| Formula | Space group | Functional | PBEsol percentage of the other modes' thermal expansion cancelled at 300 K by phonons that stiffen on expansion [%] |
|---|---|---|---|
| RbNaCdTe2 | I-4m2 | DFT (PBEsol) | 0.0 |